SiCl₂OC(CH₃)(CHC(CH₃)(O))* → acac* + SiCl₂* on the Si-terminated NiSi₂(111) surface, acac: acetylacetonate by harmonic transition-state theory on optB88-vdW//rev-vdW-DF2 (remark: the same calculation in rev-vdW-DF2 missed its lab check on barriers) -> log10 k_f(200 °C) in s⁻¹ -2.4, log10 k_f(300 °C) in s⁻¹ 0.6, log10 k_f(400 °C) in s⁻¹ 2.7, log10 k_b (s⁻¹ per site, unit coverages) at 300 °C 6.4
the reaction CHC* → C2* + H* on Al-terminated Al3Ti(110) by harmonic transition-state theory on RPBE//rev-vdW-DF2 -> log10 k_f(200 °C) in s⁻¹ 3.0, log10 k_f(300 °C) in s⁻¹ 4.8, log10 k_f(400 °C) in s⁻¹ 6.1, log10 k_b (s⁻¹ per site, unit coverages) at 300 °C 8.3